Calculated properties

the reaction Al(iPr-amd)I2* → Al(iPr-amd)I* + I* on Al/Co-terminated CoAl(110), iPr-amd: N,N'-diisopropylacetamidinate / rev-vdW-DF2 (remark: this method missed its lab check; an adsorbate has partly split; the program warned about an electronic state) / transition-state energy relative to the adsorbed reactant 0.21 eV
gas-phase ligand-exchange reaction Si(OCH3)4 + SiH2Cl2 → SiCl(OCH3)3 + SiH2ClOCH3 / ωB97M-V//ωB97X-D3(BJ) / Eckart tunneling correction factor for the highest transition state at 100 °C 1 / Eckart tunneling correction factor for the highest transition state at 200 °C 1 / Eckart tunneling correction factor for the highest transition state at 300 °C 1 / Eckart tunneling correction factor for the highest transition state at 400 °C 1
quartz-type GeO2, vacancy–H defect pair (V(O)–H(i)), charge 0, spin 1/2, about C1 symmetry, nucleus: Ge with 3 O at 1.79 to 1.81 Å, with the most spin / DD-PBE0 on HSE06 geometries (remark: this charge is never the stable one; the isotropic part lacks core polarization) / isotropic component of the germanium-73 hyperfine tensor -702 MHz / ⁷³Ge dipolar hyperfine constant T (A∥ = a_iso + 2T) -13.3 MHz
Si0.5Ge0.5(100)-(2×1), with one H on each dimer atom, etch step (*Ge)(*GeH)(*Si)SiH + H2O(g) → (*Ge)(*GeH)SiH(OH) + *SiH (H2O breaking the Si-Si back bond), at the Si that starts bonded to H at 1.49, Si at 2.36, Ge at 2.40 and Ge at 2.45 Å, whose 2.36 Å bond breaks, 1.22 nm² cell / transition-state theory on HSE06-D3(BJ)//r²SCAN+rVV10 (remark: r2SCAN+rVV10 missed its lab check on barriers; one random arrangement of the alloy) / common logarithm of the rate in s⁻¹ per empty site for crossing the barrier from the gas at 1 Torr and 25 °C -19.9 / common logarithm of the rate in s⁻¹ per empty site for crossing the barrier from the gas at 1 Torr and 250 °C -10.4 / common logarithm of the rate in s⁻¹ per empty site for crossing the barrier from the gas at 1 Torr and 600 °C -5.2 / base-10 logarithm of the first-order rate constant in s⁻¹ for reaction of the adsorbed reactant at 25 °C -14.0 / base-10 logarithm of the first-order rate constant in s⁻¹ for reaction of the adsorbed reactant at 250 °C -3.3
a free-standing (111) film of 3 cation layers cut from cubic (fluorite, Fm-3m) CeO2, bare / HSE06 on r²SCAN+rVV10 geometries (remark: not checked against measurements; the k-mesh can miss a band edge) / average ionization potential of the two surfaces 7.22 eV / electron affinity χ (two-surface average) 3.77 eV / calculated band gap (counting any surface states) 3.5 eV
isolated W atom adsorbed at the B-type ledge of Pt(111) (triangular microfacet geometry) / RPBE (remark: the same calculation in r2SCAN+rVV10 missed its lab check on barriers; the adatom is metastable, as it's lower once it enters or rearranges the surface) / Ed on the upper terrace (hop mechanism) 0.315 eV / activation energy for hopping down over the step edge, starting at the upper edge 1.248 eV / ES barrier for descent by hopping, E_saddle(step) − E_saddle(terrace) 0.981 eV
Ti(CH3C(CH2)CH3)I3 surface species on the Al-terminated (110) facet of Al3Ti / RPBE//rev-vdW-DF2 (remark: the same calculation in rev-vdW-DF2 missed its lab check; some starts fell apart, so it may be short-lived) / formation energy referenced to solid Ti and gas-phase CH4, HI and H2 0.04 eV
rutile SnO2 in P42/mnm, W on Sn's site, net spin 0 μB at charge +2 and 1 μB at charge +1 / HISS / ΔQ (+2/+1) 1.95 amu^½ Å / largest single-atom relaxation between charge states +2 and +1 0.10 Å
Mo(s) formation from Mo(CH2CHCHCH2)3(g) and 12 H2O2(g) with 12 CO2(g) and 21 H2(g) as by-products / rev-vdW-DF2 (remark: this method missed its lab check, putting depositions too far uphill) / electronic energy of reaction -31.41 eV / reaction Gibbs energy at 200 °C with all gaseous species at partial pressures of 1 bar -46.65 eV / reaction Gibbs energy at 300 °C with all gaseous species at partial pressures of 1 bar -49.01 eV / reaction Gibbs energy at 400 °C with all gaseous species at partial pressures of 1 bar -51.40 eV
gas-phase dissociative ionization e⁻ + SnMe3(OAc) → SnMe3 + OAc⁺ (rearranged) + 2 e⁻ / B2GP-PLYP-D3(BJ)//ωB97X-D3(BJ) (remark: not checked against measurements) / reaction threshold energy from thermochemistry at 0 K 11.77 eV
polar o-phase of ZrO2 (Pca2₁), epitaxially strained to the (111) plane of the polar phase at -3% biaxial strain, in its own lowest-energy orientation / r²SCAN+rVV10 (remark: not checked against measurements) / calculated band gap 4.5 eV
melt-quenched amorphous InGaZnO4 (quench rate 270 K/ps), Ga atom (with a share of the trapped electrons; neighbours O at 1.91, 1.92 and 1.95 Å; nearest metal Ga at 2.54 Å; 4.11 Å from the defect) at an O vacancy holding one H (charge -1; as H on metal; the missing O was bonded to 1 In, 1 Ga and 2 Zn; nearest metals Ga at 1.9 Å, In at 2.2 Å, Zn at 2.2 Å, Zn at 2.7 Å and Zn at 3.6 Å) / DFT-r2SCAN (remark: not checked against measurements; a learned potential made the glass; it may ionize in a larger cell; metals trap two of the electrons, and in HSE06 such forms are almost never as stable as charge +1; without the cell's charged background, about 0.2 eV higher per unit of positive charge; with the core hole its sign may differ) / initial-state Ga 1s binding energy relative to the average for gallium in the defect-free film -0.41 eV / initial-state Ga 1s core-level shift (CLS) from the same atom's binding energy in the pristine structure -0.16 eV
a-SiO2 slab with 4.1 surface OH per nm², reaction O-H* + HfCpCl3 → O-HfCl3* + CpH (HfCpCl3 = trichloro(cyclopentadienyl)hafnium) at a full inhibitor layer of (dimethylamino)trimethylsilane (bound by SiMe3(NMe2) + H* → SiC3H9* + C2H7N; 2.8 per nm²), less one molecule per cell,, lateral cell area 1.45 nm², under 10 Pa of gas / transition-state theory on r²SCAN+rVV10 (remark: not checked against measurements; one patch of a glass that a learned potential made; the slab has a lower form; with estimated vibrations) / base-10 logarithm of the Arrhenius A factor for reaction from the adsorbed precursor state in s⁻¹ at 250 °C 11.4 / log10(k/s⁻¹) from the adsorbed state at 250 °C -1.9
CF2BrCF2 + Br⁻ channel of DEA to gaseous CF2BrCF2Br, parent molecule: 1,2-dibromotetrafluoroethane / CCSD(T)//ωB97X-D3(BJ) (remark: not checked against measurements) / reaction threshold energy from thermochemistry at 0 K -0.40 eV
the gas-phase reaction As(SMe)3 → As(SMe)2 + SMe / r²SCAN-D4//PBE0-D3(BJ) (remark: not checked against measurements) / enthalpy of bond dissociation at 298 K 227.9 kJ mol⁻¹
polar orthorhombic (space group No. 29) Hf0.5Zr0.5O2 co-substituted with La (6.25% of cation sites) and Ge (3.12% of cation sites) plus compensating O-site vacancies (1.56% of O sites), zero stress, single Zr15Hf14La2GeO63 SQS, single domain, axis 1 ∥ long axis, axis 3 ∥ P (fluorite reference) / DFT (LDA) (remark: not checked against measurements) / e33 -1.33 C/m2 / e31 -0.65 C/m2 / e32 -1.18 C/m2 / e15 0.02 C/m2 / e24 0.84 C/m2
the aqueous equilibrium [Cu(H2O)4]⁺ + C5H5N ⇌ [Cu(C5H5N)(H2O)2]⁺ + 2 H2O, ligand, in any protonation state: pyridine / ωB97M-V/SMD//B3LYP-D4 with no outer waters (remark: this method missed its lab check; the method's mean absolute error on like measurements is 8.1 log units) / log K for binding at 25 °C 5.4 / ΔG°_rxn(25 °C) -31.1 kJ mol⁻¹
the reaction ScCp3* + H* → ScCp2* + CpH* on Al/Sc-terminated Al3Sc(111) / rev-vdW-DF2 (remark: this method missed its lab check; only an estimate, as no saddle converged) / activation barrier with respect to the separately adsorbed reactants 1.78 eV
O adatom on clean amorphous HfO2, 0.84/nm² coverage / r²SCAN+rVV10 (remark: one small patch, and a learned potential made the glass) / closest bonding distance of adsorbate O to surface Hf 2.18 Å / shortest bond length between adsorbate O and surface O 1.48 Å
AlSb in F-43m, Ga on Al's site at the intrinsic stacking fault on (111), charge 0 / r²SCAN (VASP) (remark: not checked against measurements; no larger than its uncertainty) / change in the fault energy per 1% of sites (of the Al sites, estimated for a dilute random solution) 0.1 mJ/m²
N on O's site in amorphous In-Zn oxide (In:Zn = 1:1), at an O site originally bonded to Zn at 1.97 Å, Zn at 1.98 Å, Zn at 2.02 Å, In at 2.21 Å / HISS (remark: a learned potential made the glass; not checked against measurements, and a related check on crystals missed; a single hole may be bound too weakly; one site in one model) / correlation energy U including structural relaxation -0.27 eV
wet chemical oxidation of the In-P bond in InP (cluster model In(OH)2(H2O)-PH2) by HO2⁻ in water, 3 extra explicit H2O, [etchant] = 1 M, multistep oxidation pathway / ωB97M-V/C-PCM//B3LYP-D4 (remark: this method missed its lab check; includes the metal's uptake of water; the metal may hold too few waters) / G_rel of the reactant complex (RC) at 25 °C, with the infinitely separated reactants set to zero -59.9 kJ mol⁻¹ / Gibbs energy of the first intermediate relative to the separated reactants (with the bond whole and no new group other than water on the metal after the oxidant has split, 25 °C) -361.2 kJ/mol / G(TS2) − ΣG(isolated reactants) for the In–O bond-forming step at 25 °C -349.5 kJ mol⁻¹ / Gibbs energy of the second intermediate relative to the separated reactants (with the bond whole and a new group other than water on the metal after the oxidant has split, 25 °C) -352.0 kJ/mol / TS3 Gibbs energy vs. free reactants (2 H transfers, 25 °C) -329.0 kJ mol⁻¹ / Gibbs energy of the third intermediate relative to the separated reactants (with the bond whole and a new group other than water on the metal after the oxidant has split, 25 °C) -344.3 kJ/mol
solid phase of Zr(NO3)4, molecular solid in P21/c, primitive cell of 4 formula units, assumed to pack like the corresponding titanium compound / r²SCAN-D4//rev-vdW-DF2 (remark: the same calculation in rev-vdW-DF2 missed its lab check on differences between like compounds; melting and decomposition are ignored) / log10 of the -25 °C saturation vapor pressure in Pa -0.3 / log10 of the 25 °C saturation vapor pressure in Pa 2.5 / log10 of the 75 °C saturation vapor pressure in Pa 4.4 / temperature for a sublimation pressure of 1 Torr 290 K
clean Co(0001), Xe atom (no bond to the surface) of reacted XeF2 (split into Xe (with no bond to the surface) and 2 × F (on Co)), adsorption density 1.19 nm⁻² / r²SCAN ΔSCF on r²SCAN+rVV10 geometries (remark: not checked against measurements; other products may be lower) / XPS chemical shift of Xe 3d5/2 vs. Xe bonded to 2 F in XeF2(g) (adsorbate-free surface work function added) -4.63 eV / Xe 3d5/2 BE shift due to initial-state effects, relative to Xe with bonds to 2 F in XeF2 vapor, with the adsorbate-free surface's WF added -2.57 eV / screening contribution ΔE_scr to the Xe 3d5/2 XPS shift from Xe with 2 F nearest neighbours in XeF2 vapour, after adding the surface's pre-adsorption work function -2.06 eV
SO2/Ru(0001), clean surface, adsorbed as the whole molecule, 0.99 per square nanometre / vdW-DF2 (remark: the same calculation in r2SCAN+rVV10 missed its lab check) / adsorption energy, negative when adsorption is favourable -1.66 eV
an isolated pair of neutral Si and Ti atoms, lowest electronic state found, spin-unrestricted / scalar-relativistic r²SCAN (remark: spin-contaminated, so the true ground state's may differ) / net number of unpaired electrons at 0.3 Å 2 / net number of unpaired electrons at 0.9 Å 2
the reaction COOH* → CO2* + H* on Rh(111) / harmonic transition-state theory on RPBE//rev-vdW-DF2 / log10 of the forward rate coefficient in s⁻¹ at 200 °C 3.9 / log10 of the forward rate coefficient in s⁻¹ at 300 °C 5.5 / log10 of the forward rate coefficient in s⁻¹ at 400 °C 6.7 / log10 kb (s⁻¹ per site, unit coverages) at 300 °C -0.1
SiMe3(OH) adsorbed on bare CoSi2(111), ending in a Si-Co-Si trilayer, adsorbed as the whole molecule, 0.91 per square nanometre / vdW-DF2 (remark: not checked against measurements) / adsorption energy, negative when adsorption is favourable -0.40 eV
step RuH2* + H* → RuH* + H2* on RuAl(100) with Al termination / optB88-vdW//rev-vdW-DF2 (remark: this method puts whole depositions too far uphill) / ΔEr (each adsorbed species calculated separately) 1.21 eV
AlN, Zn replacing Al (Zn(Al)), N_defect = 1e20 cm^-3, charge state -1, free-carrier scattering omitted / PBEsol (partly with r²SCAN force constants) + T-matrix and Boltzmann transport (remark: the same calculation in r2SCAN missed its lab check on dopants that give free carriers; the defect's scattering is probably a little low) / κ_lat perpendicular to c at 300 K 152 W/m-K / lattice thermal conductivity along the c axis at 300 K 149 W/m-K
the gas-phase reaction Mg(acac)2(PH3) → Mg(acac)2 + PH3, acac: acetylacetonato / r²SCAN-D4//PBE0-D3(BJ) (remark: not checked against measurements; a ligand is only loosely held) / enthalpy of bond dissociation at 298 K 10.0 kJ mol⁻¹
gaseous bis(ethylcyclopentadienyl)ruthenium (Ru(EtCp)2), C atom (bonded to 3 C and Ru; one of 2 alike), molecule in vacuo / HSE06 ΔSCF on r²SCAN+rVV10 geometries (remark: its lab check passed, but lacked some of these elements) / C 1s binding energy (referenced to the vacuum level, calibrated to one measured line) 290.06 eV / shift in C 1s core ionisation energy relative to carbon attached to 4 H in CH4 gas -0.78 eV